hexagonal NNb in P$\bar{6}$m2, C$_{\mathrm{i}}$ defect, C pushes one N aside and takes its lattice position, CH$_4$/H$_2$ atmosphere at 1 bar of each gas, barring compound formation
functional: RPBE on rescaled r²SCAN geometries
remark: not checked against measurements
log10 of the equilibrium concentration of dissolved C in atoms per host atom at 100 °C: -74.0
log10 of the equilibrium concentration of dissolved C in atoms per host atom at 400 °C: -38.6
log10 of the equilibrium concentration of dissolved C in atoms per host atom at 800 °C: -21.9

hexagonal B$_2$Ti in P6/mmm, C$_{\mathrm{i}}$ defect, CH$_4$ and H$_2$ partial pressures of 1 bar each, compound formation neglected
functional: PBEsol on rescaled r²SCAN geometries
remark: not checked against measurements
log10 of the equilibrium concentration of dissolved C in atoms per host atom at 100 °C: -87.9
log10 of the equilibrium concentration of dissolved C in atoms per host atom at 400 °C: -46.2
log10 of the equilibrium concentration of dissolved C in atoms per host atom at 800 °C: -26.7